Computed values

- tantalum nickel silicide TaNiSi [Pnma, #62]: r²SCAN, quasi-harmonic to first order coefficient of thermal expansion αa in the a direction at 300 K calculated with r2SCAN 6.1 10⁻⁶/K, axial thermal expansivity along b at T = 300 K from r²SCAN 9.2 10⁻⁶/K, c-axis CTE at 300 K (r2SCAN) 6.3 10⁻⁶/K